Na2Be2SbAs [P-3m1, no. 164] (periodic 2/2 multilayer) was studied in r²SCAN+D3(BJ), where its mean electronic relative permittivity equals 8.014 and its long-wavelength refractive index (mean over directions) equals 2.831. ZnGeSe2 [P3m1, no. 156] was studied in revM06, where its calculated band gap equals 3.06 eV. Within optB86b-vdW, L12 TiPt3 [Pm-3m] (-2% uniaxial strain along [111]) is found to have a calculated band gap of 0.00 eV. W2Ru [Cmmm, no. 65] was studied in MACE-MPA-0 (machine-learned potential), where its formation energy equals 0.18 eV per atom. SrCdS2O8 [P-3m1, no. 164] was studied in PBEsol, where its shear modulus (Hill average) equals 21.18 GPa, its Young's modulus (Hill average) equals 57.61 GPa, its elastic constant C11 equals 113.5 GPa, its elastic constant C12 equals 59.49 GPa and its elastic constant C13 equals 45.81 GPa. Within AK13, Ba2SrV2O8 [R-3m, no. 166] is found to have a mean electronic relative permittivity of 3.446, a long-wavelength refractive index (mean over directions) of 1.856 and a birefringence (extraordinary less ordinary index) of 0.033. Within MACE-MPA-0 (machine-learned potential), Sc2Y [I4/mmm, no. 139] is found to have a formation energy of 0.06 eV per atom. Within PET-MAD-S 1.6 (machine-learned potential), MgCd3Pd6Si2 [R3m] is found to have a volume of 16.4 Å³ per atom. Na3Ba2CaP2Bi [Amm2] was studied in r2SCAN, where its density equals 4.174 g/cm³, its mean distance to the nearest neighbour equals 3.085 Å, its lattice constant a equals 4.716 Å, its lattice constant b equals 13.68 Å, its lattice constant c equals 8.071 Å and its mean distance from the Bi site to its 9 nearest neighbours equals 3.236 Å. Within PBEsol, CaCuAl [P4/nmm] is found to have a density of states within about 0.2 eV of the Fermi level of 0.516 states/eV per atom, a shear modulus (Hill average) of 30.46 GPa, a Young's modulus (Hill average) of 76.36 GPa, an elastic constant C11 of 102.1 GPa, an elastic constant C12 of 26.50 GPa and an elastic constant C13 of 38.14 GPa. Within LDA, SrCaAuSb [F-43m, no. 216] is found to have an electron effective mass of 0.12 electron masses. CaAu4Ag2 [I4/mmm] was studied in HSE06, where its density of states within about 0.2 eV of the Fermi level equals 0.267 states/eV per atom.